Within r2SCAN with semicore states, an O atom (bonded to 2 In and 2 Zn at 1.99 to 2.26 Å) in InGaZnO₄ in a low-density amorphous state at 5.24 g/cm³ (defect-free, quenched sample 1) (remark: such values missed their lab check; a learned potential made the glass) is found to have a ¹⁷O QCC (C_Q) of -1.62 MHz.